First-principles data

formula	symmetry	case	theory	remark	result
hydrogen-covered germanium (110) surface	-	neutral Bi atom on Ge's site, 1.36 nm² slab cell	RPBE//r²SCAN+rVV10	r2SCAN+rVV10 missed its lab check	segregation energy from the sixth atomic layer to the top atomic layer, negative if favourable -0.31 eV; ΔE_seg(L6→L2), negative for favourable segregation -0.18 eV; ΔE_seg from layer 6 to layer 3, negative when the atom prefers layer 3 -0.02 eV; segregation energy from layer 6 to layer 4, negative if favorable -0.02 eV; segregation energy, sixth atomic layer to topmost atomic layer, H on the receiving site released to the gas as ½ H2 (negative if segregation is favoured) -1.70 eV
(100) surface of Si0.5Ge0.5 in the 2×1 reconstruction with one H at each end of every dimer	-	etch step (*Ge)(*Si)(*SiH)GeH + HCl(g) → (*Ge)(*Si)GeHCl + *SiH2 (HCl breaking the Ge-Si dimer bond), Ge with H at 1.54 Å, Si at 2.40 and 2.46 Å and Ge at 2.44 Å in the initial state, 2.46 Å bond ruptured, 1.22 nm² per cell	HSE06-D3(BJ)//r²SCAN+rVV10 with a ωB97M-V cluster correction	not checked against measurements; one random arrangement of the alloy	adsorption energy E_ads before reaction (negative = exothermic) -0.21 eV; product energy minus the sum of the isolated reactant energies -0.74 eV
amorphous ternary oxide containing indium and zinc in a mole ratio of 1 to 1	-	O atom (bonded to 3 In and 1 Zn; 3.01 Å from the defect) at an O vacancy holding two H (charge +2; as one H on metal and a hydroxyl; the missing O was bonded to 3 In; nearest metals In at 1.9 Å, In at 2.3 Å, In at 2.7 Å, Zn at 3.3 Å and Zn at 3.4 Å)	HSE06 on r²SCAN geometries	such values missed their lab check; a learned potential made the glass; includes a lasting rearrangement of the glass	electric quadrupole coupling constant C_Q of the O-17 nucleus -3.04 MHz
copper (Cu)	No. 225	interstitial H paired with Ir substituting for Cu, cell with 108 lattice sites, defect–defect distance 4.00 Å, 1 bridging host atom, H 6-fold coordinated to Cu	RPBE on rescaled r²SCAN geometries	not checked against measurements	pair binding energy (positive when binding is favorable) 0.037 eV
substitutionally doped 2H-WSe2 (P63/mmc, O on Se, site fraction 6.25%, N_O = 2.0×10²¹ cm⁻³)	-	ordered uncharged dopants in a bulk layered crystal, r2SCAN+rVV10-optimized lattice of the undoped material, spin-orbit effects ignored	r²SCAN on r²SCAN+rVV10 geometries	the same calculation in HSE06 missed its lab check; other states lie between the host-like edges	calculated doping-induced band gap change between the host-like band edges -0.040 eV
elementary step Si3H8* → SiH3SiH2* + SiH3* on CoSi(100) (Co/Si termination) precovered with 1.3 N,N'-diisopropylacetamidinate per nm²	-	1.56 nm² cell, iPr-amd: N,N'-diisopropylacetamidinate	harmonic transition-state theory on r²SCAN+rVV10//rev-vdW-DF2	the same calculation in rev-vdW-DF2 missed its lab check on clean surfaces' barriers; an adsorbate has partly split; an adsorbed state may be short-lived; it may split as it lands; the slab's lower magnetic state isn't used	log10 of the rate constant of the forward reaction in s⁻¹ at 200 °C 7.8; log10 of the rate constant of the forward reaction in s⁻¹ at 300 °C 8.7; log10 of the rate constant of the forward reaction in s⁻¹ at 400 °C 9.3
tantalum mononitride (TaN)	No. 187	unsupported (0001) film with a thickness of 1.3 nm, made, 9 atomic layers, Ta-terminated on both sides, ordered Cl adlayer of 6.7 atoms/nm² on the top surface, T = 300 K, transport along [11-20]	PBEsol + non-self-consistent spin-orbit coupling on rescaled r²SCAN geometries	not checked against measurements; a slightly lower magnetic state may exist; the adsorbed atoms are so close that they probably repel and overlap; for the clean film: functionals differ widely on its moments	ballistic conductance normalized to the clean-film value in the same crystallographic direction 0.552
non-crystalline Si3N4 with surface concentrations [NH2] = 4.3 nm⁻² and [NH] = 4.3 nm⁻²	-	etch step (*N)2(*NH)SiF + HF(g) + NH3(g) → (*N)(*NH)SiF2 + *NH + NH3(g) (HF breaking the Si-N back bond (to *N), with NH3 as the proton's relay), Si site with initial bond lengths Si-F 1.61 Å and Si-N 1.70, 1.78, 1.82 Å, breaking the 1.78 Å bond, 1.16 nm² cell	r²SCAN+rVV10	one patch of a glass that a learned potential made; one site of one small amorphous model; other bonds change too; the saddle covers only part of the step; the surface is metastable, as it has a lower form	zero-point correction to the activation barrier (from an intermediate) -0.04 eV; zero-point energy difference, transition state minus isolated reactants 0.19 eV
monoclinic hafnium dioxide	No. 14	zirconium substitutional on hafnium neighboring an indium substitutional on hafnium, charge 0, spin 1/2, about C1 symmetry, nucleus: Hf with 7 O at 2.05 to 2.24 Å, 2.11 Å from the atom with the most spin	r²SCAN on HSE06 geometries	-	local spin population from Voronoi analysis -0.008 electrons
vacancy-compensated Y-doped Pca2₁ HfO2, Y on 6.25% of cation sites and vacancies on 1.56% of O sites	-	(111) film, -1% biaxial strain, Hf30Y2O63 SQS cell, homogeneous polarization switching via the tetragonal phase	GGA-PBEsol	the same calculation in r2SCAN+rVV10 missed its lab check; real films switch at far lower fields	theoretical intrinsic coercivity from the steepest slope of the polarization-reversal path, forward 13.9 MV/cm; E_c (intrinsic, max. path slope, backward) 12.2 MV/cm
Mg3CdTe4	No. 215	arsenic substitutional on tellurium, ordered alloy, under the most favorable growth conditions for the defect, Δμ_As = -0.09 eV and Δμ_Te = -0.81 eV relative to the elemental phases	r²SCAN+rVV10 with HSE06 band edges + a polaron self-interaction correction	not checked against measurements	formation energy E_f of the defect with charge 0 for a Fermi level at the top of the valence band 1.22 eV
fluorinated wurtzite ZnO(0001), with 5.6 bridging F per nm²	-	Cl atom (bonded to 3 Zn of the surface) of reacted SiMe3Cl (split into C3H9FSi (with F from the slab, with no bond to the surface) and Cl (on Zn)), θ = 0.92 nm⁻²	r²SCAN on r²SCAN+rVV10 geometries	the slab has an unscreened polarization field; other products may be lower	Bader charge on Cl in the ground state -0.64 e; Bader charge on Cl in the core-hole state, including the charge of the hole 0.02 e; change in adsorbate Bader electron population from the ground state to the core-hole state (overestimates electron transfer) 0.30
atomic H on the Ni-terminated δ-Ni2Si(100) surface	-	axes b < a < c, the most weakly bound atom of an adsorbed layer of 9.6 H atoms/nm² (5 per cell), with the others left on the surface, most stable site	rev-vdW-DF2	metastable, as a structure with two adatoms bonded lies lower	largest H-induced displacement of a host atom (all H atoms in the cell combined) 0.30 angstrom; elastic energy stored in the cell's host lattice by all its hydrogen atoms 0.38 eV
amorphous ternary oxide containing gallium and zinc in a mole ratio of 1 to 2	-	Zn atom (bonded to 4 O; 3.81 Å from the defect) at an O vacancy (charge +2; the missing O was bonded to 1 Ga and 2 Zn; nearest metals Zn at 1.7 Å, Ga at 2.6 Å, Zn at 3.1 Å, Zn at 3.2 Å and Ga at 3.3 Å)	r²SCAN	such values missed their lab check; a learned potential made the glass	⁶⁷Zn quadrupolar coupling constant C_Q 27.4 MHz; asymmetry η_Q of the quadrupole coupling tensor 0.20
Sn-O bond-breaking step in wet etching of SnO (modeled by the Sn(OH)-OSnOH cluster) by liquid water	-	hydrolyzed in pure water, 3 more waters included explicitly	ωB97M-V/C-PCM//B3LYP-D4	this method missed its lab check; rough, as its top isn't a saddle; the metal has fewer neighbors than in many solids, so may react far more easily than its film; the metal may hold too few waters; ωB97M-V's barriers on metals are below measured ones; forms with a further bridge, which can be much lower, were left out	Gibbs free energy barrier at 25 °C (largest rise from the reactants or any preceding minimum) 20.9 kJ/mol; log10 of the Eyring rate constant per bond (s⁻¹) in pure water at 25 °C 9.1
surface reaction Al(N(CH3)2)(ads) + H(ads) → Al(ads) + HN(CH3)2(ads) on RuAl(110) with Al/Ru termination	-	-	harmonic transition-state theory on RPBE//rev-vdW-DF2	the saddle is only one stage's, and another may be higher; DFT didn't follow the whole path	log10 of the forward rate constant in site⁻¹ s⁻¹ at 200 °C and unit coverages -4.6; log10 of the forward rate constant in site⁻¹ s⁻¹ at 300 °C and unit coverages -1.6; log10 of the forward rate constant in site⁻¹ s⁻¹ at 400 °C and unit coverages 0.5; log10 of the backward rate constant in site⁻¹ s⁻¹ at 300 °C and unit coverages 7.4
normal Si-N bond close to the Si(001)/Si4O5N2 interface	-	0.9 Å into the Si from interface 1, total charge 0, reaction: Si-N + H2O → Si-OH + H-N	r²SCAN + harmonic transition-state theory	one path at one site in one model; an end point may not be fully relaxed; only H's modes are counted, with one too many at the saddle; no tunnelling; not checked against measurements	forward kinetic isotope effect, k_H/k_D, at 125 °C 1.1; forward kinetic isotope effect, k_H/k_D, at 400 °C 1.1; reverse H/D kinetic isotope effect at 125 °C 1.0; reverse H/D kinetic isotope effect at 400 °C 1.0
adsorbate-free buckled-dimer Si(100)-p(2×2) surface	-	one impact of a neutral 75 eV Ar atom, impact along the surface normal, aimed at 0.1 Å from the centre of the broadest gap between the top-lying atoms, b = 2.00 Å relative to Si 1.4 Å below the top and b = 0.10 Å relative to Si 2.7 Å below the top, slab at 0 K, depths from the host's highest atom, sign negative above it	r²SCAN molecular dynamics	one trajectory, not a mean	projectile kinetic energy at 22.2 fs 19.15 eV; projectile kinetic energy at 23.1 fs 11.55 eV; projectile kinetic energy at 141.1 fs 0.37 eV; projectile kinetic energy at 290.4 fs 0.53 eV; projectile kinetic energy at 494.4 fs 0.59 eV; projectile kinetic energy at 623.4 fs 0.92 eV
H interstitial in 1:1:2 (In:Ga:Zn) amorphous In-Ga-Zn oxide	-	realization no. 3 of the 162-atom cell, electron chemical potential at the CBM, atomic reference ½H2	HSE	a learned potential made the glass; the activation energy is too high, to judge by measurements	E_form,min + E_mig (long-range), charge +1 0.07 eV
O interstitial in amorphous In-Ga-O (In:Ga = 1:2)	-	mean value over the sites	r²SCAN + transition-state theory	a learned potential made the glass; not checked against measurements; it may sooner change its charge at most sites; a lower hop is often missed	log10 of the per-second rate at which the O–O bond moves to another pair of O by its lowest-barrier path, charge state 0, at 100 °C -1.6; log10 of the per-second rate at which the O–O bond moves to another pair of O by its lowest-barrier path, charge state 0, at 250 °C 2.6; log10 of the per-second rate at which the O–O bond moves to another pair of O by its lowest-barrier path, charge state 0, at 400 °C 5.0
zinc-blende ZnS(110), with one H2S for each top Zn, a third of them split into SH and H	-	band of the wag of SH2 bonded to Zn (mixed with the rock of SH2 bonded to Zn; the higher in wavenumber of 2 such; one mode per cell) at the reacting site after the step S-H* + SiMe3(NMe2) → S-SiMe3* + HNMe2, 1.2 nm² cell	GGA-PBEsol	not checked against measurements; the product may have lower forms	infrared band strength per cell for out-of-plane polarisation 0.3 km/mol
niobium trialuminide (NbAl3)	No. 139	manganese substitutional on niobium, chemical potentials bounded by the elemental phases or spontaneous vacancy formation, competing compounds not considered	PBEsol on r²SCAN geometries	not checked against measurements	defect formation energy of dissolved Mn, Nb-rich chemical potentials, bulk Mn reference 1.30 eV; defect formation energy of dissolved Mn, Al-rich chemical potentials, bulk Mn reference -0.39 eV
the aqueous reaction HF + H5FO9Si6 (SMILES F[Si]12O[SiH]3O[SiH]4O[SiH](O3)O[SiH](O[SiH](O4)O1)O2) → H6F2O9Si6 (SMILES O[SiH]1O[SiH]2O[SiH](O1)O[SiH]1O[SiH](O2)O[Si](F)(F)O1)	-	undissociated molecules at 1 mol/L in pure water, no explicit solvent	ωB97M-V/C-PCM//B3LYP-D4	checked against only a few measurements	change in Gibbs energy on reaction at 25 °C -9.3 kJ/mol
clean Ti(0001)	-	reaction ZnEt2 → ZnEt* + Et* (dissociative adsorption), 1.19 nm² slab cell	rev-vdW-DF2//r²SCAN+rVV10	not checked against measurements; its electronic state is in doubt; may bind too weakly, as it quenches the slab's magnetism in r2SCAN+rVV10; r2SCAN+rVV10's magnetism here may be an artefact	E_ads before reaction (negative = bound) -2.26 eV
stibnite antimony(III) sulfide	No. 62	oxygen interstitial	DD-RSH-CAM	a lower state may be missing; a further charge may be stable; this method missed its lab check	most positive stable charge state 4 e; lower limit of the stable charge states -2 e
an extra C atom in amorphous Ti47N33O20	-	in one cell, at the highest saddle of the easiest endless path, with nearby atoms N 1.89, Ti 2.02, N 2.04, Ti 2.08, Ti 2.16, Ti 2.22, Ti 2.58 Å away	r²SCAN	a learned potential made the glass	imaginary mode frequency of C, lowest of three, host atoms frozen 390 cm⁻¹; partial-Hessian vibrational frequency (only the C atom displaced, middle of three modes) 548 cm⁻¹; ν_max of the three C modes (host fixed) 725 cm⁻¹
am-InGaZnO4	-	O atom (neighbours Zn at 2.07 Å (which has 5 O), In at 2.09 Å (4 O), In at 2.12 Å (5 O), Zn at 2.13 Å (4 O); 2.48 Å from the defect) at an O vacancy holding one H (charge 0; as H on metal; the missing O was bonded to 2 In and 1 Zn; nearest metals In at 2.0 Å, In at 2.0 Å, Zn at 2.2 Å, Ga at 2.9 Å and Ga at 3.0 Å)	LAK on r²SCAN geometries	a learned potential made the glass; it may ionize in a larger cell; this form is never the stable one in HSE06	N_s↑ − N_s↓ in the atom's PAW sphere 0.004 electrons; p spin population ρ_p inside the atom's PAW sphere 0.055 electrons
amorphous SiO2 presenting 1.4 free OH per nm²	-	reaction Si(HCOO)3* + HCOOH(g) → Si(HCOO)4* + H* (on O) at a top Si atom (originally bonded to 4 O), lateral cell area of 1.45 nm²	HSE06-D3(BJ)//r²SCAN+rVV10	not checked against measurements; a state is an ion pair, not a neutral adsorbed molecule; a state may be metastable; another Si also takes a fifth neighbour, which the equation doesn't show; one patch of a glass that a learned potential made; the site is in a strained three-membered ring; the surface is metastable, as it has a lower form	ligand uptake energy (negative = exothermic) -0.76 eV
GaAl7N8	No. 8	lithium substitutional on aluminum, chemically ordered alloy, 2a site, 4 N neighbors, mean bond length 1.90 Å	r²SCAN	a lower state may be missing	number of singly occupied orbitals in the -1 charge state 1; number of singly occupied orbitals in the -2 charge state 0.0
aqueous-phase Si–N bond breaking by HF in silicon nitride modeled by the Si(NH2)3-NH2 cluster	-	explicit solvation by 4 further H2O, 1 mol dm⁻³ etchant, by an associative mechanism	ωB97M-V/SMD//B3LYP-D4	this method missed its lab check; ωB97M-V's Si-N barriers are far below those from measured etch rates	ΔE‡_elec(gas) contribution to ΔG‡ (25 °C) 66.4 kJ/mol; ΔΔG‡_solv (continuum model, 25 °C) -32.6 kJ/mol; zero-point vibrational energy (ZPVE) contribution to the Gibbs energy of activation at 25 °C -10.8 kJ/mol; thermal enthalpy component of the free energy barrier at 25 °C 3.6 kJ/mol; −TΔS contribution to ΔG‡ at 25 °C -8.6 kJ/mol
clean Ru(0001)	-	band of the skeletal bend at Ru bonded to C and 9 Ru (mixed with the skeletal bend at CH2 bonded to C and three Ru; antisymmetric Ru-C stretch of CH2 bonded to C and three Ru; one mode per cell) at the reacting site after the step ZnEt2 → ZnEt* + Et*, lateral cell size 1.0 nm²	r²SCAN+rVV10	such values missed their lab check in r2SCAN+rVV10; the product may have lower forms	band position (harmonic approximation) 322 cm⁻¹; harmonic wavenumber after deuteration (H → D) 275 cm⁻¹
MgZn3Se4	P-43m	Mo on Zn's site, an ordered alloy	DD-RSH-CAM	less sure for a partly filled d or f shell	double donor level (2+/+) above E_v 1.03 eV; double donor level (2+/+) below E_c 2.35 eV; donor level (+/0) above E_v 1.86 eV; donor level (+/0) below E_c 1.51 eV; acceptor level (0/-) above E_v 2.90 eV; acceptor level (0/-) below E_c 0.47 eV